[r2SCAN+rVV10] initially clean, unterminated 4H-SiC(11-20) after adsorbing 29.8 nm⁻² of F, 1.07 nm² cell (remark: a rebuilt layer, which a real surface needn't reach; this method missed its lab check on level shifts): ΔV_vac relative to the unmodified surface, referenced to the bulk-like potential in the slab interior = 0.97 eV
[HSE06//r2SCAN+rVV10] Ge(111):Cl (one Cl atop each top-layer Ge atom) at an added Cl coverage of 9.6 per nm², 1.25 nm² cell (remark: a rebuilt layer, which a real surface needn't reach; r2SCAN+rVV10 missed its lab check on level shifts): ΔV_vac relative to the unmodified surface, referenced to the bulk-like potential in the slab interior = 0.54 eV
[r2SCAN+rVV10] AlN(10-10), with one OH on each top Al and one H on each top N, after replacing 6.5 OH per nm² by Br, 0.93 nm² cell (remark: the starting surface has a lower form): ΔV_vac relative to the unmodified surface, referenced to the bulk-like potential in the slab interior = 1.45 eV
[HSE06//r2SCAN+rVV10] initially bare bixbyite Y2O3(111), after adsorbing 3.1 HCl per nm², 1.94 nm² cell (remark: a rebuilt layer, which a real surface needn't reach): ΔV_vac relative to the unmodified surface, referenced to the bulk-like potential in the slab interior = 0.24 eV
[HSE06//r2SCAN+rVV10] reconstructed F/NH-containing amorphous Si3N4 with 3.4 nm⁻² of adsorbed HF, 1.16 nm² cell (remark: a rebuilt layer, which a real surface needn't reach; one patch of a glass that a learned potential made): ΔV_vac relative to the unmodified surface, referenced to the bulk-like potential in the slab interior = -0.37 eV
[RPBE//r2SCAN+rVV10] hydroxylated m-ZrO2 (001) surface, bridging OH density 7.5 nm⁻², following replacement of 0.9 OH nm⁻² by F, 1.07 nm² cell: ΔV_vac relative to the unmodified surface, referenced to the bulk-like potential in the slab interior = 0.13 eV
[r2SCAN+rVV10] initially bare WO3(001) (monoclinic phase) + 0.9 HBr/nm² adsorbed, 1.08 nm² cell: ΔV_vac relative to the unmodified surface, referenced to the bulk-like potential in the slab interior = 0.19 eV
[rev-vdW-DF2//r2SCAN+rVV10] clean InP(110) surface after uptake of 4.1 Br atoms/nm², 1.47 nm² cell (remark: a rebuilt layer, which a real surface needn't reach; r2SCAN+rVV10 missed its lab check on level shifts): ΔV_vac relative to the unmodified surface, referenced to the bulk-like potential in the slab interior = 0.97 eV
[rev-vdW-DF2//r2SCAN+rVV10] α-quartz SiO2(10-10) with 7.6 vicinal silanols per nm², after replacing 2.3 OH per nm² by F, 1.31 nm² cell: ΔV_vac relative to the unmodified surface, referenced to the bulk-like potential in the slab interior = -0.06 eV
[HSE06//r2SCAN+rVV10] GaN(10-10) with OH singly capping each uppermost Ga and H singly capping each uppermost N, 2.0 OH per nm² of which are substituted by Cl, 0.99 nm² cell: ΔV_vac relative to the unmodified surface, referenced to the bulk-like potential in the slab interior = 0.52 eV
[HSE06//r2SCAN+rVV10] initially bare rutile SnO2(110), after adsorbing 7.0 HBr per nm², 1.29 nm² cell (remark: a rebuilt layer, which a real surface needn't reach; sensitive to the slab's thickness): ΔV_vac relative to the unmodified surface, referenced to the bulk-like potential in the slab interior = 1.28 eV
[RPBE//r2SCAN+rVV10] hydroxylated MgO(111) surface (13.1 bridging OH per nm²) after substitution of 3.3 OH per nm² with Br, 0.92 nm² cell: ΔV_vac relative to the unmodified surface, referenced to the bulk-like potential in the slab interior = 2.80 eV
[rev-vdW-DF2//r2SCAN+rVV10] rearranged fluorinated (-111)-oriented monoclinic HfO2 surface with F, after adsorption of 6.1 × 10¹⁴ HF molecules/cm², 1.31 nm² cell (remark: a rebuilt layer, which a real surface needn't reach): ΔV_vac relative to the unmodified surface, referenced to the bulk-like potential in the slab interior = -1.43 eV
[RPBE//r2SCAN+rVV10] F-substituted SrO-terminated tetragonal SrTiO3(001), initially bare, with 7.4 O per nm² each swapped for 2 F, 1.21 nm² cell (remark: a rebuilt layer, which a real surface needn't reach): ΔV_vac relative to the unmodified surface, referenced to the bulk-like potential in the slab interior = 2.75 eV
[rev-vdW-DF2//r2SCAN+rVV10] initially bare amorphous InGaZnO4, after adsorbing 7.7 HCl per nm², 1.16 nm² cell (remark: a rebuilt layer, which a real surface needn't reach; one patch of a glass that a learned potential made): ΔV_vac relative to the unmodified surface, referenced to the bulk-like potential in the slab interior = 0.39 eV
[rev-vdW-DF2//r2SCAN+rVV10] Cl adsorbed on clean Si(111)-2×2 (adatom and rest-atom structure), 10.4 atoms/nm², 1.53 nm² cell (remark: a rebuilt layer, which a real surface needn't reach; r2SCAN+rVV10 missed its lab check on level shifts): ΔV_vac relative to the unmodified surface, referenced to the bulk-like potential in the slab interior = 0.98 eV
[RPBE//r2SCAN+rVV10] hydroxylated α-Al2O3(1-102), with 4.1 terminal OH and 4.1 bridging OH per nm², after replacing 8.2 OH per nm² by Cl, 1.22 nm² cell (remark: a rebuilt layer, which a real surface needn't reach; the starting surface has a lower form): ΔV_vac relative to the unmodified surface, referenced to the bulk-like potential in the slab interior = 1.85 eV
[rev-vdW-DF2//r2SCAN+rVV10] clean GaAs(110) surface after uptake of 1.5 F atoms/nm², 1.35 nm² cell (remark: a rebuilt layer, which a real surface needn't reach; r2SCAN+rVV10 missed its lab check on level shifts): ΔV_vac relative to the unmodified surface, referenced to the bulk-like potential in the slab interior = 0.27 eV
[r2SCAN+rVV10] 1L-MoS2 after S → F exchange of 1.4 S per nm², 1.40 nm² cell: ΔV_vac relative to the unmodified surface, referenced to the bulk-like potential in the slab interior = 0.04 eV
[RPBE//r2SCAN+rVV10] reconstructed fluorinated rutile TiO2(110) with terminal and bridging F, after replacing 2.6 O per nm² by 2 F each, 1.15 nm² cell (remark: a rebuilt layer, which a real surface needn't reach; sensitive to the slab's thickness): ΔV_vac relative to the unmodified surface, referenced to the bulk-like potential in the slab interior = 0.07 eV
[HSE06//r2SCAN+rVV10] initially bare wurtzite ZnO(10-10), after adsorbing 4.5 H per nm², 1.34 nm² cell: ΔV_vac relative to the unmodified surface, referenced to the bulk-like potential in the slab interior = 0.41 eV